Calculated properties

When SnHgSeTe (space group R3m) is calculated with vdW-DF3-opt2 (remark: doubtful: it includes the strain energy of another functional's geometry), the energy relative to the Amm2 structure is -87.50 meV/atom.